First-principles data

MgZn3S3Te (P3m1) was studied in PET-MAD-S 1.6 (machine-learned potential), where its bulk modulus equals 62 GPa.
Within DFT-PBEsol, TaTiRu3 (Cmcm) is found to have a bulk modulus of 253 GPa.
Within MACE-MPA-0 (machine-learned potential), ScGa2Zr3N6 (C2/m) is found to have a bulk modulus of 205 GPa.
Within MACE-MPA-0 (machine-learned potential), Zr8As3P (I4mm) is found to have a bulk modulus of 147 GPa.
CdIn2PbAs4 (I-42m) was studied in PET-OMAD-S (machine-learned potential), where its bulk modulus equals 50 GPa.
Within PET-OMat-S (machine-learned potential), WRuNi2 (P4/mmm) is found to have a bulk modulus of 248 GPa.
Within PET-OMat-S (machine-learned potential), Mo2PtNi (P4/mmm) is found to have a bulk modulus of 245 GPa.
CaCoAlSi2 (I-4m2) was studied in DFT-PBEsol, where its bulk modulus equals 107 GPa.
Within MACE-MPA-0 (machine-learned potential), Sr2Ni4Si3Ge (Amm2) is found to have a bulk modulus of 62 GPa.
Within DFT-PBEsol, Sc6InYN8 (R3m) is found to have a bulk modulus of 202 GPa.
Within DFT-PBEsol, Mo5CuAl2 (P-4m2) is found to have a bulk modulus of 213 GPa.
CaCuAl (P4/nmm) was studied in PET-MAD-S 1.6 (machine-learned potential), where its bulk modulus equals 46 GPa.
Ta2WRu (Fm-3m) was studied in DFT-r2SCAN, where its bulk modulus equals 268 GPa.
Within DFT-PBEsol, YSc2GaN (P4/mmm) is found to have a bulk modulus of 110 GPa.
MgZn4S5 (R3m) was studied in PET-OMAD-S (machine-learned potential), where its bulk modulus equals 71 GPa.
Within MACE-MPA-0 (machine-learned potential), Ba3SiSe2S2O (Cm) is found to have a bulk modulus of 32 GPa.